* orthorhombic NiSi (#62), interstitial carbon diffusion, parallel to [100], where diffusion is fastest, CH4 and H2 partial pressures of 1 bar each, dilute-solution approximation, ignoring compound formation: PBEsol + harmonic transition-state theory on rescaled r2SCAN geometries and vibrations (remark: not checked against measurements; one hop wasn't confirmed by a DFT saddle, so a barrier may be higher; reaching this path from the most stable site may cost more) base-10 logarithm of the permeability in atoms per meter per second at 100 °C -39.5, base-10 logarithm of the permeability in atoms per meter per second at 400 °C -9.5, base-10 logarithm of the permeability in atoms per meter per second at 800 °C 4.6
* Ti2N (P42/mnm), Br migration by the interstitial mechanism, in the fastest direction, along [001], under 1 bar each of HBr and H2, as if the solution stayed dilute and no compound formed: r2SCAN + harmonic transition-state theory (remark: not checked against measurements; the small cell strains the saddle, raising its energy; one saddle of the network is mostly a move of host atoms, with an assumed prefactor; rough, as the barrier is comparable to kT) base-10 logarithm of the permeability in atoms per meter per second at 100 °C -44.9, base-10 logarithm of the permeability in atoms per meter per second at 400 °C -17.7, base-10 logarithm of the permeability in atoms per meter per second at 800 °C -4.9
* tetragonal Nb4N3 (#139), interstitial chlorine diffusion, Cl kicks out N and occupies its site en route, parallel to [001], the direction of fastest transport, in 1 bar Cl2, dilute-solution approximation, ignoring compound precipitation: PBEsol + harmonic transition-state theory on rescaled r2SCAN geometries and vibrations (remark: not checked against measurements; the small cell strains the saddle, raising its energy; a lower path may have been missed) base-10 logarithm of the permeability in atoms per meter per second at 100 °C -69.4, base-10 logarithm of the permeability in atoms per meter per second at 400 °C -30.5, base-10 logarithm of the permeability in atoms per meter per second at 800 °C -12.4
* hexagonal HfB2 (#191), interstitial fluorine diffusion, parallel to the (001) plane, where diffusion is fastest, p(F2) = 1 bar, dilute limit, compound formation neglected: r2SCAN+rVV10 + harmonic transition-state theory on rescaled r2SCAN geometries and vibrations (remark: not checked against measurements) base-10 logarithm of the permeability in atoms per meter per second at 100 °C -42.9, base-10 logarithm of the permeability in atoms per meter per second at 400 °C -15.8, base-10 logarithm of the permeability in atoms per meter per second at 800 °C -3.1
* hexagonal Ti (#194), interstitial sulfur diffusion, parallel to the (001) plane, where diffusion is fastest, p(S2) = 1 bar, dilute limit, compound formation neglected: PBEsol + harmonic transition-state theory on rescaled r2SCAN geometries and vibrations (remark: not checked against measurements; beyond the dilute limit, so only a formal value) base-10 logarithm of the permeability in atoms per meter per second at 100 °C 41.2, base-10 logarithm of the permeability in atoms per meter per second at 400 °C 30.7, base-10 logarithm of the permeability in atoms per meter per second at 800 °C 25.9
* trigonal Ta2N (#162), interstitial helium diffusion, (001) plane, fastest direction, P_He = 1 bar, dilute-solution assumption, ignoring compound formation: r2SCAN + harmonic transition-state theory (remark: not checked against measurements; reaching this path from the most stable site may cost more) base-10 logarithm of the permeability in atoms per meter per second at 100 °C -52.5, base-10 logarithm of the permeability in atoms per meter per second at 400 °C -21.9, base-10 logarithm of the permeability in atoms per meter per second at 800 °C -7.8